gaseous HfH(NMe2)3⁻, doublet, anion of: tris(dimethylamido)hydridohafnium by ωB97X-D3(BJ) (remark: more diffuse functions might bind the anion more; the ion is at best metastable) -> min. Hirshfeld spin pop., single NMe2 ligand 0.04, highest Hirshfeld fragment spin population among the dimethylamido ligands 0.16
TiN(111) with θ(O) = 1 at the next N sites and θ(H) = 1/3 on top of the O, HfCl4 adsorbed, 10 Pa gas pressure, 0.93 nm² cell by transition-state theory on rev-vdW-DF2//r²SCAN+rVV10 (remark: not checked against measurements; includes a surface proton's move) -> base-10 logarithm of the equilibrium fractional coverage of the intact adsorbate at 250 °C, without reactions -3.5
magnesium oxide (MgO), Sb$_{\mathrm{Mg}}$ center, defects of charge +1 at 1 × 10²⁰ cm⁻³, no scattering by free electrons or holes by PBEsol (partly with r²SCAN force constants) + T-matrix and Boltzmann transport (remark: the same calculation in r2SCAN missed its lab check on dopants that give free carriers; the defect's scattering is probably a little low) -> κ$_{L}$ (300 K, defect IFC perturbation only) 41.2 W/mK
O-vacancy defect in an a-In-Ga-O film composition of In:Ga = 1:2 (atomic), sample of 32 electron-trapping sites, Fermi energy at the conduction band edge by HSE06 (relaxed in HSE06) (remark: a learned potential made the glass; not checked against measurements) -> fraction of sites with stable charge state 0 56 %, fraction of sites with stable charge state +2 44 %
amorphous SiO$_{2}$ surface with an OH density of 4.1 nm⁻², reaction O-[C4H12NSi]* + Ru(acac)3 → O-Ru(acac)2* + [C4H12NSi]acac (Ru(acac)3 = tris(acetylacetonato)ruthenium) at a full inhibitor layer of bis(dimethylamino)dimethylsilane (bound by SiMe2(NMe2)2 + H* → SiC4H12N* + C2H7N; 2.1 per nm²), slab cell with a surface area of 1.45 nm² by rev-vdW-DF2//r²SCAN+rVV10 (remark: not checked against measurements; a higher saddle may lie on the way; one patch of a glass that a learned potential made; the slab has a lower form) -> ΔE$_{TS}$ (vs. separated reactants) 3.08 eV
gas-phase reaction AuCl → Au + Cl by r²SCAN-D4//PBE0-D3(BJ) (remark: not checked against measurements) -> DH_298 (bond dissociation enthalpy) 299.8 kJ/mol
Ge(111), with one H on each top Ge atom, etch step (*Ge)GeF3 + HF(g) → *GeH + GeF4(g) (HF breaking the last Ge-Ge back bond; once the site has reacted with 2 HF), 1.25 nm² cell by HSE06-D3(BJ)//r²SCAN+rVV10 (remark: not checked against measurements; a better way to the gas may need less; may include the relief of strain in an etched pit; other bonds change too; the product probably lies well above its usual form) -> E$_{des}$ of the gaseous product 0.34 eV
Cu-Al compound CuAl$_{2}$ in No. 140, free-standing [001] nanowire (d = 0.48 nm), modeled as a periodic Al$_{4}$Cu$_{2}$ cell of 6 atoms by PBEsol on rescaled r²SCAN geometries -> Fermi-level density of states D(E$_{F}$) after broadening (E$_{F}$ lying in the energy gap) 0.204 states/(eV atom)